Au impurity at the Sigma 11 (113) symmetric tilt boundary about [1-10] in fcc Cu, one solute per 0.85 nm² of boundary area
functional: RPBE
remark: the same calculation in r2SCAN missed its lab check
lowest segregation energy, referenced to a substitutional site in bulk Cu (negative values favour segregation): -0.20 eV